Simulation summary

1. AuKTe (P63/mmc, No. 194): DFT-HSE06 formation energy -0.7 eV per atom
2. AuF6Fe (R-3, No. 148): DFT-HSE06 volume 15 Å³ per atom